At the HSE06 level, CoPdAg₂In (P3m1, no. 156) ((0001) biaxial strain, ε = +2.4%) shows a density of states within about 0.2 eV of the Fermi level of 0.362 states/eV per atom, a spin polarisation near the Fermi level of -14.10 %, a largest spin moment on one atom of 2.115 μB, an energy relative to the unstrained cell of 7.612 meV/atom and a mean in-plane stress, positive in tension of 2.793 GPa.

At the HSE06 level, Mo2SSeTe2 (Pm) shows a density of states within about 0.2 eV of the Fermi level of 0.105 states/eV per atom.